Calculated properties

Formula; Case; Method; Remark; Shift of the onset of the O K-edge absorption (relative to the same atom without the defect) [eV]; Shift of the centroid of the O K-edge absorption (relative to the same atom without the defect) [eV]
amorphous InGaZnO_x (In/Ga/Zn molar ratio 1/3/6); "O atom (of a hydroxyl; neighbours Ga at 1.93 Å (which has 4 O), Zn at 2.09 Å (4 O); H at 0.971 Å; 0.97 Å from the defect) at interstitial H (charge +1; as a hydroxyl; nearest metals Ga at 2.5 Å, Zn at 2.6 Å, In at 3.0 Å, Zn at 3.0 Å and Zn at 3.1 Å)"; r²SCAN with a full core hole; "such values missed their lab check; a learned potential made the glass"; 1.78; 0.89
amorphous InGaZnO_x (In/Ga/Zn molar ratio 3/1/1); "O atom (neighbours Ga at 2.04 Å (which has 5 O), In at 2.14 Å (5 O), Zn at 2.18 Å (4 O), In at 2.29 Å (6 O); 2.96 Å from the defect) at an O vacancy (charge +2; the missing O was bonded to 4 In; nearest metals In at 2.2 Å, In at 2.6 Å, In at 2.7 Å, In at 3.1 Å and In at 3.6 Å)"; LAK with a full core hole on r²SCAN geometries; "such values missed their lab check; a learned potential made the glass"; -0.11; -0.33
amorphous InGaZnO_x (In/Ga/Zn molar ratio 1/2/1); "O atom (of a hydroxyl; neighbours Ga at 1.89 Å (which has 5 O), Zn at 2.00 Å (4 O); H at 0.976 Å; 0.98 Å from the defect) at interstitial H (charge +1; as a hydroxyl; nearest metals Ga at 2.4 Å, Zn at 2.6 Å, Ga at 2.7 Å, Ga at 3.3 Å and In at 3.4 Å)"; r²SCAN with a full core hole; "such values missed their lab check; a learned potential made the glass"; 2.44; 1.01
a-InGaZnO4 at a low density of 5.53 g/cm³; "O atom (of a hydroxyl; neighbours In at 2.09 Å (which has 5 O), In at 2.18 Å (5 O); H at 0.968 Å; 0.97 Å from the defect) at interstitial H (charge +1; as a hydroxyl; nearest metals In at 2.5 Å, In at 2.6 Å, Ga at 2.9 Å, In at 3.2 Å and In at 3.5 Å)"; r²SCAN with a full core hole; "such values missed their lab check; a learned potential made the glass"; 2.71; 1.00
amorphous Ga-Zn-O with Ga:Zn = 5:1; "O atom (neighbours Ga at 1.82 Å (which has 5 O), Zn at 1.89 Å (4 O), Zn at 1.99 Å (3 O); 2.48 Å from the defect) at an O vacancy (charge 0; the missing O was bonded to 2 Ga and 2 Zn; nearest metals Zn at 1.6 Å, Ga at 1.6 Å, Zn at 2.2 Å, Ga at 2.3 Å and Ga at 3.2 Å)"; LAK with a full core hole on r²SCAN geometries; "such values missed their lab check; a learned potential made the glass"; -0.46; -0.68
amorphous In-Ga-O with In:Ga = 2:1; "O atom (neighbours Ga at 1.87 Å (which has 4 O), Ga at 1.92 Å (5 O), In at 2.10 Å (6 O); 2.48 Å from the defect) at an O vacancy (charge +2; the missing O was bonded to 1 In and 2 Ga; nearest metals Ga at 2.1 Å, In at 2.2 Å, Ga at 2.6 Å, Ga at 2.8 Å and In at 3.6 Å)"; r²SCAN with a full core hole; "such values missed their lab check; a learned potential made the glass; includes a lasting rearrangement of the glass"; 0.10; 0.16